Br₂Cs₂F₂Hg (#139) was studied in r2SCAN+rVV10, where its CBM effective mass equals 0.51 m_0. Ca2MgAs2 (Cmc21) was studied in r2SCAN+rVV10, where its CBM effective mass equals 0.38 m_0. Within r2SCAN+rVV10, C₁₈H₂₁N (#2) is found to have a CBM effective mass of 14.00 m_0. Within r2SCAN+rVV10, PtC₁₀N₂H₁₀Cl₄ (#12) is found to have a CBM effective mass of 3.40 m_0.